First-principles data

At the ωB97M-V//ωB97X-D3(BJ) level, gaseous Zr(MeCp)Me⁻ (quartet, anion of: methyl(methylcyclopentadienyl)zirconium) (remark: a ground state's spin is unsure) shows an electronic energy of the doublet relative to the quartet of -0.17 eV.
At the ωB97M-V//ωB97X-D3(BJ) level, gaseous W(CO)2⁺ (quartet, cation of: dicarbonyltungsten) (remark: the doublet is spin-contaminated, so the true gap may differ much; a ground state's spin is unsure) shows an electronic energy of the doublet relative to the quartet of 0.57 eV.
According to ωB97M-V//ωB97X-D3(BJ), gaseous MoO⁺ (quartet, cation of: molybdenum monoxide) (remark: a ground state's spin is unsure) has an electronic energy of the doublet relative to the quartet of -0.10 eV.
At the PBE0-D3(BJ)//ωB97X-D3(BJ) level, gaseous RhBr2 (name: rhodium dibromide) (remark: the doublet is spin-contaminated, so the true gap may differ much) shows an electronic energy of the doublet relative to the quartet of 0.35 eV.
At the r²SCAN-D4//ωB97X-D3(BJ) level, gaseous W(CO)2(NH3)⁺ (quartet, cation of: amminedicarbonyltungsten) shows an electronic energy of the doublet relative to the quartet of 0.19 eV.
According to r²SCAN-D4//ωB97X-D3(BJ), gaseous CoCp(OH2)⁺ (quartet, cation of: aqua(cyclopentadienyl)cobalt) (remark: the doublet is spin-contaminated, so the true gap may differ much) has an electronic energy of the doublet relative to the quartet of 0.28 eV.
According to B2GP-PLYP-D3(BJ)//ωB97X-D3(BJ), gaseous MoCpCl⁺ (quartet, cation of: chloro(cyclopentadienyl)molybdenum) (remark: the doublet is spin-contaminated, so the true gap may differ much) has an electronic energy of the doublet relative to the quartet of 0.55 eV.
According to ωB97M-V//ωB97X-D3(BJ), gaseous PtF4⁺ (quartet, cation of: platinum tetrafluoride) (remark: the doublet is spin-contaminated, so the true gap may differ much) has an electronic energy of the doublet relative to the quartet of 0.41 eV.
At the B2GP-PLYP-D3(BJ)//ωB97X-D3(BJ) level, gaseous RhCl2 (name: rhodium dichloride) (remark: the doublet is spin-contaminated, so the true gap may differ much) shows an electronic energy of the doublet relative to the quartet of 0.36 eV.
According to PBE0-D3(BJ)//ωB97X-D3(BJ), gaseous TiCpCl⁻ (quartet, anion of: chloro(cyclopentadienyl)titanium) (remark: the doublet is spin-contaminated, so the true gap may differ much; a ground state's spin is unsure) has an electronic energy of the doublet relative to the quartet of 0.34 eV.
According to B2GP-PLYP-D3(BJ)//ωB97X-D3(BJ), gaseous TiI (name: titanium monoiodide) (remark: the doublet is spin-contaminated, so the true gap may differ much) has an electronic energy of the doublet relative to the quartet of 0.40 eV.
According to r²SCAN-D4//ωB97X-D3(BJ), gaseous MoCl4(PMe3)⁻ (quartet, anion of: tetrachloro(trimethylphosphine)molybdenum) (remark: the doublet is spin-contaminated, so the true gap may differ much) has an electronic energy of the doublet relative to the quartet of 0.50 eV.
At the r²SCAN-D4//ωB97X-D3(BJ) level, gaseous RuMe2⁺ (quartet, cation of: dimethylruthenium) (remark: the doublet is spin-contaminated, so the true gap may differ much) shows an electronic energy of the doublet relative to the quartet of 0.52 eV.
At the B2GP-PLYP-D3(BJ)//ωB97X-D3(BJ) level, gaseous Fe(NO) (name: nitrosyliron) (remark: the doublet is spin-contaminated, so the true gap may differ much; a ground state's spin is unsure) shows an electronic energy of the doublet relative to the quartet of 0.19 eV.
At the B2GP-PLYP-D3(BJ)//ωB97X-D3(BJ) level, gaseous OsBr3 (name: osmium tribromide) (remark: the doublet is spin-contaminated, so the true gap may differ much) shows an electronic energy of the doublet relative to the quartet of 0.61 eV.
At the r²SCAN-D4//ωB97X-D3(BJ) level, gaseous RhF⁻ (quartet, anion of: rhodium monofluoride) (remark: the doublet is spin-contaminated, so the true gap may differ much; a ground state's spin is unsure; an electronic state is unsure) shows an electronic energy of the doublet relative to the quartet of 0.07 eV.
According to ωB97M-V//ωB97X-D3(BJ), gaseous Fe(CO)3(NCMe)⁺ (quartet, cation of: (acetonitrile)tricarbonyliron) (remark: a ground state's spin is unsure) has an electronic energy of the doublet relative to the quartet of 0.16 eV.
At the PBE0-D3(BJ)//ωB97X-D3(BJ) level, gaseous MoClBr3⁻ (quartet, anion of: tribromochloromolybdenum) (remark: the doublet is spin-contaminated, so the true gap may differ much) shows an electronic energy of the doublet relative to the quartet of 0.48 eV.
According to PBE0-D3(BJ)//ωB97X-D3(BJ), gaseous Ta(NH2)⁺ (quartet, cation of: amidotantalum) (remark: the doublet is spin-contaminated, so the true gap may differ much; a ground state's spin is unsure) has an electronic energy of the doublet relative to the quartet of 0.31 eV.
At the PBE0-D3(BJ)//ωB97X-D3(BJ) level, gaseous TaH3⁻ (quartet, anion of: tantalum trihydride) (remark: the doublet is spin-contaminated, so the true gap may differ much) shows an electronic energy of the doublet relative to the quartet of 0.47 eV.
According to B2GP-PLYP-D3(BJ)//ωB97X-D3(BJ), gaseous Ta(OEt)⁻ (quartet, anion of: ethoxotantalum) (remark: the doublet is spin-contaminated, so the true gap may differ much) has an electronic energy of the doublet relative to the quartet of 0.31 eV.
At the B2GP-PLYP-D3(BJ)//ωB97X-D3(BJ) level, gaseous TaHCl2⁻ (quartet, anion of: dichlorohydridotantalum) (remark: a ground state's spin is unsure) shows an electronic energy of the doublet relative to the quartet of 0.05 eV.
At the B2GP-PLYP-D3(BJ)//ωB97X-D3(BJ) level, gaseous Mo(NMe2)2⁺ (quartet, cation of: bis(dimethylamido)molybdenum) (remark: the doublet is spin-contaminated, so the true gap may differ much) shows an electronic energy of the doublet relative to the quartet of 0.55 eV.
According to r²SCAN-D4//ωB97X-D3(BJ), gaseous CoBr⁻ (quartet, anion of: cobalt monobromide) (remark: the doublet is spin-contaminated, so the true gap may differ much; a ground state's spin is unsure) has an electronic energy of the doublet relative to the quartet of 0.41 eV.